Q: What does GGA-PBEsol give for a (010) film of Mn2Rh3Ge (about 13 Å thick (on the ordered crystal's own axes), with Fe for the outermost Mn)?
A: The net moment is 1.43 μB/atom.

Task: estimate the r²SCAN result for Fe1 Mn1 Rh1 Si1 (space group F-43m, no. 216).
Answer: net moment 1.01 μB/atom

Task: estimate the r²SCAN result for ordered FeNi$_5$As$_{0.5}$P$_{0.5}$ (space group I4/mmm, no. 139).
Answer: net moment 0.73 μB/atom

Q: What does r2SCAN+rVV10 give for Co3 Mn4 Ni1 (space group P4/mmm, no. 123)?
A: The net moment is 2.14 μB/atom.

Q: What does HSE give for the (100) surface of Co3 Pd1 (space group I4/mmm, no. 139) (3.6 Å film) (remark: doubtful: the run may have ended in a false, metastable or unconverged electronic or spin state)?
A: The net moment is 1.62 μB/atom.

Q: What does r²SCAN give for the (001) surface of In1 O4 Ru1 (space group P2/c, no. 13) (10.4 Å film) (remark: not the ground state)?
A: The net moment is 0.33 μB/atom.

Q: What does r²SCAN give for Mn1 N3 Zn2 (space group Cmc2$_1$, no. 36) (remark: not the ground state)?
A: The net moment is 0.33 μB/atom.

Q: What does r²SCAN give for Ir10CoNi (space group Cm)?
A: The net moment is 0.30 μB/atom.